First-principles data

Crystal & System & Method & Remark & Infrared intensity (per cell, summed over both in-plane directions) [km/mol] \\
\hline
(101) surface of α-cristobalite SiO$_2$ with 4.9 Q³ silanols/nm² & band of the Zn-O stretch of OH bonded to Zn (mixed with the Zn-O stretch of O bonded to Si and Zn; one mode per cell) at the reacting site before the step Zn-O-H* + HfCl4 → Zn-O-HfCl3* + HCl (earlier: ZnMe2 binds at O-H and loses Me as CH4, then H2O replaces the grafted group's Me with OH, releasing CH4), cell covering 1.6 square nanometres & GGA-PBEsol & not checked against measurements; less sure, as it couples to atoms that were held; rough, from few k-points & 2.4 \\